Simulation summary

Calculations on N_O in rutile SnO2 (q = -1, C2v) with PBEsol at r2SCAN's lattice yield a mean distance from N to 3 Sn neighbours (for the defect's N) of 2.009 Å.